Calculated properties

With r²SCAN, we obtain for ordered Ba0.25Ca1.75NBr (space group R3m) a magnetic moment per atom of 0.00 Bohr magnetons per atom. Calculations on the (110) surface of TaGaAl2 (space group I4/mmm) with r²SCAN yield a surface energy γ of 1.85 J/m2. Calculations on the copper tantalum oxide Cu3Ta7O19 (space group P63/m) with PBEsol yield a theoretical minimum vertical gap between the valence and conduction bands of 1.36 eV. With r²SCAN, we obtain for CaCr2O4 (space group Pnma) a magnetic moment per atom of 0.00 Bohr magnetons per atom. With PBEsol, we obtain for ordered CaSn0.5Ge0.5N2 (space group I-4) a volume per atom of 14.3 Å³ per atom. Calculations on InP2S2Sc2Zr (space group R-3m) with r²SCAN yield a shear modulus of 43 GPa and a Young's modulus of elasticity of 109 GPa. With r²SCAN, we obtain for the (02-21) surface of Li3Sb(OH)6Cl2 (space group R-3m) an IP of 7.79 eV. Calculations on intermetallic ZrSn2(311) (space group Fddd) with r²SCAN yield a vacuum work function of 4.16 eV. With r²SCAN, we obtain for the magnesium zinc vanadium selenide Mg11Zn4VSe16 (space group I4/mmm) a shear modulus of 46 GPa and a Young's modulus of elasticity of 113 GPa. Calculations on the (01-12) surface of Ga5AlO9 (space group P-3) with r2SCAN+rVV10 yield a surface energy γ of 1.82 J/m2. Calculations on TiRu2OsAl2 (space group P-3m1) with SCAN yield a magnetic moment per atom of 0.00 Bohr magnetons per atom. Calculations on intermetallic LiRhAl2(001) (space group Cmme) with r²SCAN yield a vacuum work function of 2.74 eV. With r²SCAN, we obtain for the lead tantalum oxide PbTa7O19 (space group P-6c2) a volume per atom of 12.5 Å³ per atom. Calculations on the chromium telluride Cr9Te16 (space group P-3m1) with r2SCAN+rVV10 yield a ΔH_f of -0.41 eV per atom. Calculations on the zirconium ruthenium tungsten nitride Zr24RuW7N48 (space group Cm) with r²SCAN yield a magnetic moment per atom of 0.00 Bohr magnetons per atom. With HSE06, we obtain for the platinum tin telluride PtSnTe (space group Pca21) a theoretical minimum vertical gap between the valence and conduction bands of 0.38 eV and a theoretical band gap in the presence of spin-orbit coupling of 0.17 eV. With an optimally tuned hybrid (PBE-based), we obtain for OsP4Si2 (space group Cc) a tuned fraction of short-range exact exchange of 9.9 % and a spread Ω of the Wannier function used in the optimal tuning of 2.40 Å². Calculations on disodium trisilicate (Na2Si3O7) (space group Aem2) with r²SCAN yield a volume per atom of 14.0 Å³ per atom. Calculations on the cesium palladium iodide Cs8PdI6 (space group I4/mmm) (species: O2) with r2SCAN+rVV10 yield an energy release (−ΔE) on reactive uptake of O2 of 7.81 eV per molecule and a gravimetric O2 uptake in the first step of 0.6 %. Calculations on LiMgPdSn-type AlCoFeTi(110) (spin-paired calculation) with r²SCAN yield a vacuum work function of 4.54 eV. With the study of doping limits (r2SCAN, against HSE06's band edges), we obtain for the zirconium tin oxide Zr3SnO8 (space group P-43m) an n-type dopability limit below the conduction-band minimum (CBM) of 1.57 eV and a p-type doping limit above the VBM of 1.87 eV. Calculations on AlAmN2 (space group Fdd2) with r²SCAN yield an incompressibility of 131 GPa. Calculations on ordered Sr0.5Ca0.5O (space group P4/mmm) with r²SCAN yield a shear modulus of 68 GPa and a Young's modulus of elasticity of 168 GPa. Calculations on Cd3Cu2Ge4S12(105) (space group I-4) with r²SCAN (remark: may be polar) yield a surface energy γ of 0.55 J/m2. With r²SCAN, we obtain for BCu10NNi5 (space group P3m1) a crystal density of 8.76 g/cm^3, a decomposition energy (negative if stable) of 89 meV/atom, a cohesive energy of 4.38 eV per atom and a total density of states (TDOS) at E_F of 0.46 per eV per atom. With r²SCAN, we obtain for Hf3RuSi3 (space group Cmcm) a shear modulus of 104 GPa and a Young's modulus of elasticity of 261 GPa. Calculations on MgPt2Al (space group P4/mmm) with r²SCAN yield an incompressibility of 175 GPa. With r²SCAN, we obtain for Ti13Mo4Pt15N6 (space group Pm-3m) a magnetic moment per atom of 0.00 Bohr magnetons per atom. Calculations on intermetallic Nd2Rh2Al (space group Fdd2) with r²SCAN (remark: 4f moments left out) yield a magnetic moment per atom of 0.00 Bohr magnetons per atom. Calculations on the lithium antimonide Li4Sb (space group I4/m) with r2SCAN+rVV10 yield a volume per atom of 17.9 Å³ per atom. With r²SCAN, we obtain for the scandium zirconium tantalum carbide Sc4Zr3Ta4C8 (space group C2/m) a crystal density of 7.38 g/cm^3, a decomposition energy (negative if stable) of 93 meV/atom, a cohesive energy of 7.35 eV per atom and a total density of states (TDOS) at E_F of 0.40 per eV per atom. Calculations on ordered In0.875Ga0.125S(100) (space group Pm) with r2SCAN+rVV10 yield a surface energy γ of 0.62 J/m2.